HSE06+D3(BJ) predicts that a C-for-Se substitution (C_{Se}) (3-fold site) in laitakarite (Bi₄Se₃) (1/12 substitution) has a calculated gap between filled and empty levels of 0.000 eV.
DFT-LDA gives Al1 Ga6 Sb7 (Cm, No. 8) (remark: doubtful: the result may owe much to the strain of another method's geometry) a calculated gap between filled and empty levels of 0.000 eV.
optPBE-vdW gives Pb2Sn2Se3Te (Pmmm) a calculated gap between filled and empty levels of 0.000 eV.
DFT (PBEsol) predicts that Ga2 In1 P2 Sb1 (Imm2, No. 44) has a calculated gap between filled and empty levels of 0.075 eV.
DFT (PBEsol) gives Ca2CrN3 (P-1) a calculated gap between filled and empty levels of 0.712 eV.
HSE12s predicts that a Se-for-Sc substitution (Se_{Sc}) in thortveitite (scandium pyrosilicate) (C2/m, No. 12) (1/8 substitution) has a calculated gap between filled and empty levels of 2.382 eV, a net spin moment of the cell of 1 μB and a largest spin moment on one atom of 0.559 μB.
DFT (PBEsol) predicts that neutral P on the Ga site (P_{Ga}) (site 6 of 8) in ordered GaP₀.₂₅As₀.₇₅ (P3m1, No. 156) (48 atoms/cell) has a calculated gap between filled and empty levels of 0.000 eV.
DFT-LDA gives Re1 S1 Te1 (F4̄3m, No. 216) a calculated gap between filled and empty levels of 0.027 eV.
vdW-DF2 gives a neutral Hg vacancy (V_{Hg}) (next to 1 S, 1 Se and 2 Te) in Hg4 S1 Se2 Te1 (P1, No. 1) (32 atoms/cell) a calculated gap between filled and empty levels of 0.000 eV.
hybrid DFT (HSE06) predicts that a neutral B vacancy (V_{B}) (site 2 of 2) in Al3 As5 B2 (R3m, No. 160) (70 atoms/cell) has a calculated gap between filled and empty levels of 0.000 eV.
DD-RSH-CAM gives a neutral B vacancy in LiSr4B3N6 (Im-3m) (28-atom cell) a calculated gap between filled and empty levels of 2.160 eV, a net spin moment of the cell of 1 μB and a largest spin moment on one atom of 0.266 μB.
DFT (PBEsol) gives a neutral N vacancy (V_{N}) (site 1 of 5) in Al3 Ga3 N5 P1 (Pm, No. 6) (24 atoms/cell) a calculated gap between filled and empty levels of 0.000 eV.
DFT-LDA gives Bi substituting for Te (next to 1 Ag and 3 Mn) in NaAgMnTe2 (P3m1) (1 in 12) (remark: not the ground state) a calculated gap between filled and empty levels of 0.000 eV and a calculated widest gap near the Fermi level of 0.231 eV.
optB86b-vdW predicts that an As-for-N substitution (As_{N}) (site 4 of 4) in N7 Sc6 Y1 (Immm, No. 71) (1/14 substitution) has a calculated gap between filled and empty levels of 0.000 eV.
DFT-LDA predicts that a neutral As vacancy (V_{As}) (next to 1 B) in As5 B2 Ga3 (Imm2, No. 44) (50 atoms/cell) has a calculated gap between filled and empty levels of 0.000 eV.
HSEsol predicts that a neutral Rb vacancy in KRbU2O6 (Fm-3m) (40-atom cell) has a calculated gap between filled and empty levels of 0.000 eV, a net spin moment of the cell of 7 μB and a largest spin moment on one atom of 0.761 μB.
DFT-LDA gives a neutral P vacancy (V_{P}) (site 2 of 2) in ordered InP₀.₄Sb₀.₆ (Cm, No. 8) (40 atoms/cell) a calculated gap between filled and empty levels of 0.000 eV.
hybrid DFT (HSE06) gives a neutral Sn-on-Si antisite (site 1 of 3) in Sn7Ge6Si3 (Pm) (32-atom cell) a calculated gap between filled and empty levels of 0.000 eV.
hybrid DFT (HSE06) predicts that a neutral In vacancy (site 2 of 2) in In2BiSbTe4 (P2/m) (32-atom cell) has a calculated gap between filled and empty levels of 0.000 eV.
hybrid DFT (HSE06) predicts that a Pb-for-In substitution (Pb_{In}) (site 2 of 3) in ordered Sc₀.₆₂₅In₀.₃₇₅N (P4mm, No. 99) (16.7% Pb doping) (remark: doubtful: the moment doesn't fit the electron count, so bands are partly filled on this k-mesh) has a calculated gap between filled and empty levels of 0.000 eV, a net spin moment of the cell of 0.556 μB and a largest spin moment on one atom of 0.106 μB.
DFT-LDA predicts that a S-for-O substitution (S_{O}) (next to 3 Cd and 1 Zn) in Cd2 O3 Zn1 (Imm2, No. 44) (6.67% S doping) has a calculated gap between filled and empty levels of 0.000 eV.
B3PW91 gives a Br-for-I substitution (Br_{I}) in cuprous mercuric iodide (P4̄2m, No. 111) (1/16 substitution) a calculated gap between filled and empty levels of 1.714 eV.
MS1 gives C substituting for N (next to 3 Ga and 3 Sc) in Sc2GaAl2N5 (R-3m) (20% C) a calculated gap between filled and empty levels of 0.000 eV.
r2SCAN+D4 gives S substituting for C (6-fold site) in Al6C3N2 (R-3m) (1 in 12) a calculated gap between filled and empty levels of 0.000 eV.